Computed values

With HSE06, we obtain for a 2D slab of In₃GaSe₃S a calculated band gap of 2.29 eV.

Calculations on Si_Cr⁰ in a sheet of chromium silicon telluride (CrSiTe₃) (30-atom supercell) with HSE06 yield a net spin moment of the cell of 14 μB and a largest spin moment on one atom of 3.454 μB.

Calculations on Sr₂ZnTeO₆ (Fm3̄m) with MACE-MPA-0 (machine-learned potential) yield a volume of 13.2 Å³/atom.

Calculations on a (112̄0)-oriented slab of cadmium zinc sulfide CdZnS₂ (≈8-Å-thick layer with the outermost S substituted by O, indices in the ordered crystal's lattice basis) with HSE06@PBE yield an ionization energy of 6.76 eV.

With vdW-DF-cx, we obtain for Ag_Zn (12-fold site) in Ta₄Zn₅ intermetallic (I4/mmm) (6.67% Ag doping) a density of states within about 0.4 eV of the Fermi level of 0.516 states/eV per atom.

With rev-vdW-DF2, we obtain for a 2D slab of molybdenum tin sulfide MoSn₂S₆ (R3̄) (1L) (remark: doubtful: the cells may differ in a second way, such as a distortion that only some of them made, so their differences needn't come from the stated change) a cleavage energy of 0.35 J/m2.

Calculations on Sb substituting for Se (site 1 of 3) in Ge2SSe3 (P3m1) (1 in 12) with r2SCAN (remark: doubtful: it includes the strain energy of another functional's geometry) yield a substitution energy of 0.68 eV.

Calculations on Hf4PdCd (C2/m) with r2SCAN (remark: doubtful: it includes the strain energy of another functional's geometry) yield a formation energy of -0.29 eV/atom.